r2SCAN+rVV10 gives a C atom (in CO2; bonded to 2 O, and to N of the surface) of reacted CO2 (turned into CH2NO2 (with NH2 from the slab, on Al)) on (0001) face of AlN with three quarters of its outermost aluminum atoms bound to NH2 and the remainder to NH3 (surface coverage 1.00 nm⁻²) (remark: the slab has an unscreened polarization field; other products may be lower) a length of the shortest carbon–oxygen bond of 1.23 Å, a distance from C to its farthest bonded O neighbor of 1.32 Å, an interatomic distance of the C-N bond (adsorbate to substrate) of 1.36 Å and a perpendicular height above the outermost heavy atom of the adsorbate-free substrate of 1.2 Å.

rev-vdW-DF2 gives PF_ads → F_ads + P_ads on NiAl(100), Al-terminated (remark: this method missed its lab check; no saddle, as the path falls straight to the products) an energy of the highest point on the proposed path relative to the adsorbed reactant of 0.15 eV.

DD-r2SCAN gives Cl on O's site next to Fe on Ga's site in β-Ga2O3 (space group C2/m) (in its lowest form at each charge) (remark: not checked against measurements) a (0/+1) donor level above the valence band of 3.86 eV, a d(ET − EV)/dp, +1/0 level of 15 meV/GPa and a rate of change with pressure of EC − ET for the (+1/0) level of 30 meV/GPa.

r2SCAN ΔSCF on r2SCAN+rVV10 geometries gives a C atom (in C5H7O2; bonded to O and 2 C; one of 2 alike) of reacted acetylacetone (enol) (split into C5H7O2 (on Hf) and H (on O)) on bare monoclinic HfO2(001) (coverage 0.95 per nm²) (remark: not checked against measurements; the surface is metastable, as it has a lower form; other products may be lower) an initial-state part of the C 1s shift (relative to C bonded to O and 2 C in gaseous Hacac, C-O 1.25 Å, C-C 1.43 to 1.50 Å) of 1.76 eV.

PBEsol on HSE06 geometries gives a Si dangling bond (backed by two Si and one O) with P in place of the Si (charge 0; 0.4 Å into the Si from the Si/SiO2 interface at the channel's lower face; nearest its centre are P at 0.0 Å, O at 1.6 Å and Si at 2.3 Å) in a stack of HfO2/SiO2 gate stack on Si(001) (remark: atoms' shifts narrowly missed their lab check; one small model of the interface) an initial-state Si 2p binding energy shift due to the defect, for a single atom 4.0 Å from the defect centre of 0.05 eV, an initial-state O 1s BE shift due to the defect for the atom with the lower of 2 distinct values 4.1 Å from its center of -0.04 eV, an initial-state ΔBE(O 1s) due to the defect (single atom, higher ΔBE of 2 site types 4.1 Å from defect center) of 0.03 eV, an initial-state contribution to the defect-induced O 1s binding-energy shift ΔEB, averaged over 2 atoms at a distance of 4.2 Å from the defect center of -0.01 eV, an initial-state Si 2p binding energy shift due to the defect, for a single atom 4.3 Å from the defect centre of 0.03 eV and an initial-state O 1s binding energy shift due to the defect, for a single atom 4.3 Å from the defect centre of 0.01 eV.

DFT-HSE06 predicts that substitutional copper on the aluminum site (Cu_Al) in alpha-Al2O3 (space group R-3c) (overall spin moment 1 μB when the defect charge is +1, 2 μB when it is 0) has a (0/+1) donor level above the valence band of 0.33 eV and a (0/+1) donor level below the conduction band of 7.78 eV.

rev-vdW-DF2//r2SCAN+rVV10 predicts that the etch step (*O)SiF3 + HF(g) + NH3(g) → *OH + NH3(g) + SiF4(g) (HF breaking the last Si-O back bond, with NH3 as the proton's relay; once the site has reacted with 2 HF) on amorphous SiO2 surface with 1.4 free OH/nm² (Si site with initial Si-F bond lengths of 1.56, 1.57 and 1.58 Å and Si-O of 1.59 Å, cleavage of the 1.59 Å bond, 1.45 nm² surface cell) (remark: not checked against measurements; one patch of a glass that a learned potential made; one site of one small amorphous model; the product is barely a minimum; the surface is metastable, as it has a lower form) has a reaction energy from separated reactants to adsorbed products of -1.06 eV and a ΔE for desorbing both volatile reaction products of 1.09 eV.

PBEsol ΔSCF on r2SCAN+rVV10 geometries predicts that a surface In atom (bonded to 3 P, and to Si of the adsorbate; 0.2 Å below the adsorbate-free surface's top heavy atom) beside the adsorbed product of the step Si2Cl6 → SiCl3* + SiCl3* (SiCl3 = trichlorosilyl) on bare InP(110) surface (surface coverage 0.68 nm⁻²) (remark: its lab check passed, but had no case like this; the product may have lower forms) has an In 3d5/2 binding energy shift relative to the substrate peak of 0.08 eV.

DFT-PBEsol predicts that randomly placed Pd atoms on Ni sites in NiSi (space group Pnma) (3.1 per 100 lattice sites, or 6% of the Ni sites) has a typical Pd–Pd NN distance of 4.17 Å, a typical interatomic distance from palladium to the closest nickel atom of 2.68 Å, a typical interatomic distance from palladium to the closest silicon atom of 2.36 Å, a typical Ni–Ni NN distance of 2.65 Å, a typical interatomic distance from nickel to the closest silicon atom of 2.27 Å and a typical Si–Si NN distance of 2.64 Å.

r2SCAN+rVV10 on r2SCAN geometries gives bismuth interstitial in amorphous La2O3 (average of the lowest-energy sites of the cells) (remark: not checked against measurements; a learned potential made the glass) a (+1/+3) transition level above the valence band of 1.64 eV and a (-1/+1) transition level above the valence band of 2.21 eV.

harmonic transition-state theory on RPBE//rev-vdW-DF2 predicts that the HfNBr2* + H* → HfNBr* + HBr* step on the (100) surface of HfN with mixed Hf/N termination (remark: freeing the products takes more than this barrier; a much lower path may exist; the path's real top is probably higher; only an estimate, as no saddle converged; a reactant or product has no intact minimum) has a log10 of the site-normalized forward rate constant in s⁻¹ at unit coverages, 200 °C of -19.8, a log10 of the site-normalized forward rate constant in s⁻¹ at unit coverages, 300 °C of -13.9 and a log10 of the site-normalized forward rate constant in s⁻¹ at unit coverages, 400 °C of -9.7.

all-electron r2SCAN ΔSCF on r2SCAN+rVV10 geometries predicts that a Si atom (bonded to 4 Br) of gaseous silicon tetrabromide (SiBr4) (isolated gas-phase molecule) has a Si 2p3/2 CLS relative to Si coordinated to 4 H in an isolated SiH4 molecule of 2.33 eV.